1. the Σ17 (223)[1-10] symmetric tilt grain boundary in rock-salt TiN: r²SCAN shortest N-N contact 2.35 angstrom, min. N-Ti interatomic distance, d<sub>min</sub> 1.98 angstrom, shortest Ti-Ti contact 2.50 angstrom
2. Zr3Al (space group Pm-3m), Zr on Al's site: RPBE + dilute-defect thermodynamics (remark: not checked against measurements) effective defect formation energy in the stoichiometric compound at low temperature 0.78 eV
3. gas-phase dissociative ionization e⁻ + GeH2MeCl → GeHMeCl + H⁺ + 2 e⁻: r²SCAN-D4//ωB97X-D3(BJ) (remark: not checked against measurements) thermochemical reaction threshold ΔE(0 K) 16.99 eV
4. slab model of the monoclinic HfO<sub>2</sub> (-111) surface (P21/c, free-standing, 6 cation layers), bare, doped with 1 Zr for Hf per 44 Å² cell, dopants in the middle layers: one-shot HSE06 on r²SCAN+rVV10 orbitals and geometries (remark: not checked against measurements; the k-mesh can miss a band edge) depth of the valence band maximum below the higher of the two surface vacuum levels 7.60 eV, ionization potential (IP) at the face with the lower vacuum level 7.57 eV, electron affinity of the surface with the higher vacuum level 2.30 eV, E<sub>vac</sub> − E<sub>CBM</sub> on the side where the vacuum level is lower 2.27 eV, computed VBM–CBM gap (counting any surface states) 5.30 eV
5. sinoite (disilicon dinitride oxide), Ge<sub>Si</sub>, charge -1, spin 1/2, about C1 symmetry, nucleus: N with 2 Si at 1.66 to 1.67 Å and 1 Ge at 1.95 Å, 1.95 Å from the atom with the most spin: DD-PBE0 on HSE06 geometries (remark: this charge is never the stable one) isotropic part of the nitrogen-14 hyperfine tensor 76.3 MHz, ¹⁴N anisotropic hyperfine constant b (A∥ = a + 2b) 8.09 MHz, ¹⁴N nuclear quadrupole coupling constant -1.97 MHz, local spin population from Voronoi analysis 0.178 electrons
6. clean W(110), HfCl4 adsorbed on a full inhibitor layer of trimethoxy(propyl)silane (bound by Si(nPr)(OMe)3 → SiC5H13O2* + CH2O* + ½ H2; 2.0 per nm²), less one molecule per cell,, 1.48 nm² cell, gas at 10 Pa: transition-state theory on r²SCAN+rVV10 (remark: not checked against measurements; the reference layer relaxed to a lower form; with estimated vibrations) log10 of the fractional coverage of physisorbed or chemisorbed intact molecules in equilibrium with the gas at 250 °C, not counting reactions 0.0
7. a-InGaZnO (In:Ga:Zn = 1:2:1), Ga atom (bonded to 4 O at 1.83 to 1.88 Å) (the higher in coupling of 2 such), defect-free, quenched sample 2: r²SCAN with semicore states (remark: such values missed their lab check; a learned potential made the glass) ⁷¹Ga quadrupole coupling constant (C_Q) 12.6 MHz
8. Ru segregant at the Σ3 (112)[1-10] STGB in bcc Mo, substituting on the most open Mo site, one solute atom per 0.73 nm²: r²SCAN (remark: this method missed its lab check) dopant or impurity segregation energy, bulk Mo substitutional site as zero (negative if trapped) -0.39 eV
9. adsorbate-free Si(001)-(2×1) strained biaxially by −1.5% in the surface plane, reaction AsH3(g) → AsH2* + H* (dissociative adsorption) at the two atoms of one dimer (bare Si and bare Si), 2.29 nm² cell: rev-vdW-DF2//r²SCAN+rVV10 (remark: r2SCAN+rVV10 missed its lab check on barriers) activation barrier relative to the adsorbed state 0.58 eV, transition state energy with respect to the isolated reactants -0.28 eV, activation energy for the back reaction 1.98 eV
10. gas-phase dissociative electron attachment e⁻ + InBr3(py) → InBr2(py)⁻ (as loosely held pieces) + Br, py: pyridine: ωB97M-V//ωB97X-D3(BJ) (remark: not checked against measurements) thermochemical reaction threshold ΔE(0 K) 0.72 eV
11. isolated system of two neutral tellurium atoms, lowest electronic state found, head-on collision, by centre-of-mass energy: scalar-relativistic CCSD(T) (remark: not checked against measurements) r<sub>min</sub> at 1 eV 2.068 angstrom, r<sub>min</sub> at 3 eV 1.987 angstrom, r<sub>min</sub> at 10 eV 1.817 angstrom, r<sub>min</sub> at 30 eV 1.584 angstrom, r<sub>min</sub> at 100 eV 1.279 angstrom, r<sub>min</sub> at 300 eV 1.014 angstrom
12. RuAl (space group Pm-3m), free-standing 2.32 nm thick (110) film, 11 atomic layers: r²SCAN (remark: this method missed its lab check on elements' work functions; magnetic here, unlike the bulk, perhaps spuriously) work function 4.79 eV
13. anatase (titanium dioxide), (H<sub>i</sub>–F<sub>O</sub>) defect complex, charge +2: r²SCAN Bader partial charge q on one titanium atom lying 5.2 Å from the defect center 2.33 e, Bader partial charge q on one oxygen atom lying 5.5 Å from the defect center -1.14 e, Bader partial charge q on one oxygen atom lying 5.8 Å from the defect center -1.14 e
14. the gas-phase ion-pair formation e⁻ + Rh(C5Me5)(CO)2 → Rh(C5Me5)(CO)⁻ + CO⁺ + e⁻: ωB97M-V//ωB97X-D3(BJ) (remark: not checked against measurements) thermochemical reaction threshold ΔE(0 K) 15.14 eV
15. the aqueous cleavage of the Ge-H bond of Ge(SiH3)2(OH)-H (a cluster model of SiGe) by HF, 3 further explicit waters, etchant at 1 mol/L, associative path: ωB97M-V/C-PCM//B3LYP-D4 (remark: this method missed its lab check; ωB97M-V's barriers for Ge and SiGe are far above those from measured etch rates) Δ‡G at 25 °C (greatest increase from the reactants or any preceding local minimum) 133.0 kJ/mol, base-10 logarithm of the per-bond Eyring rate in s⁻¹ at 25 °C and an etchant concentration of 1 mol L⁻¹ -10.5
16. gaseous AsH2(SiH3), name: (silyl)arsine: r²SCAN-D4//ωB97X-D3(BJ) (remark: not checked against measurements) VIE 9.69 eV, IE_ad 8.88 eV
17. monoclinic (P21/c) HfO2 with V on 3.12% of the cation sites and N on 1.56% of the anion sites, stress-free, one quasi-random Hf31VO63N cell: LDA (remark: not checked against measurements) ε<sub>∞</sub> (mean) 5.12
18. baddeleyite (zirconia), Va<sub>Zr</sub>, net spin 0 μB at charge -2 and 1 μB at charge -3, in a metastable form at charge -2: r²SCAN (remark: one charge is never the lowest (negative U)) mass-weighted displacement ΔQ between charge states -2 and -3 5.27 amu^½ Å, maximum atomic displacement between charge states -2 and -3 0.88 angstrom
19. gaseous RuO3F, name: fluorotrioxoruthenium: binary-encounter-Bethe (BEB) theory on Hartree-Fock orbitals with an ωB97M-V threshold (remark: not checked against measurements; its ionization threshold is unsure; Hartree-Fock's electronic state may differ from DFT's) k<sub>ion</sub> (Maxwellian electrons, k<sub>BT</sub> = 2 eV) 3.6e-17 m³/s, k<sub>ion</sub> (Maxwellian electrons, k<sub>BT</sub> = 3 eV) 4.5e-16 m³/s, k<sub>ion</sub> (Maxwellian electrons, k<sub>BT</sub> = 5 eV) 4.5e-15 m³/s, k<sub>ion</sub> (Maxwellian electrons, k<sub>BT</sub> = 10 eV) 3.4e-14 m³/s
20. antiparallel bilayer of MoSe2 on WSe2 sliding from AbA BaB to AbA CbC stacking, sites lettered from the bottom, anions in capitals, strained to a common lattice: LDA (remark: not checked against measurements) lattice parameter a 3.248 angstrom, change in the vacuum-to-vacuum electric potential difference, top minus bottom 3.2 mV, 2D ferroelectric polarization (half the magnitude of the out-of-plane dipole change per area on switching) 0.014 pC/m, E<sub>barrier</sub> for sliding from AbA BaB 38.31 meV per unit cell, E<sub>barrier</sub>/area for interlayer sliding from AbA BaB 4.192 meV/Å^2, sliding energy barrier from AbA CbC stacking 2.28 meV per unit cell
21. θ-CuAl<sub>2</sub>(001) slab with one Ta atom substituted at the Cu site 3.5 Å below its Al-terminated surface: RPBE on rescaled rev-vdW-DF2 geometries (remark: the same calculation in rev-vdW-DF2 missed its lab check on pure metals; a whole plane shifted sideways, so it may depend on the slab's size) formation energy of substitutional Ta on the Cu site (referenced to the elemental solids) 1.79 eV
22. TiSi (space group Pnma), 0.2 at.% excess Ti: r²SCAN + dilute-defect thermodynamics (remark: this method missed its lab check on diffusion in compounds) effective activation energy for Si vacancy-mediated diffusion along the a axis at 300 °C (formation + migration) 3.60 eV, effective activation energy for Ti vacancy-mediated diffusion along the a axis at 300 °C (formation + migration) 7.46 eV, effective activation energy for divacancy-mediated diffusion along the a axis at 300 °C (formation + migration) 5.80 eV, total effective diffusion barrier (formation + migration) for Si_i along [100] at 300 °C 6.73 eV
23. hydrogen transfer from adsorbed CHCHCHCH to the Si-terminated (10-11) surface of hexagonal MoSi<sub>2</sub> to form adsorbed CHCHCCH: rev-vdW-DF2 (remark: not checked against measurements) reaction energy at infinite separation of the adsorbed species -0.34 eV
24. polar orthorhombic Hf<sub>0.5</sub>Zr<sub>0.5</sub>O<sub>2</sub> (space group Pca2₁), (001) film at +1% biaxial strain, one quasi-random Hf16Zr16O64 cell, single domain, axis 1 the long one and 3 along the polarization as counted from fluorite: LDA (remark: not checked against measurements) elastic stiffness C<sub>44</sub> 90 GPa, elastic stiffness C<sub>55</sub> 92 GPa, elastic stiffness C<sub>66</sub> 129 GPa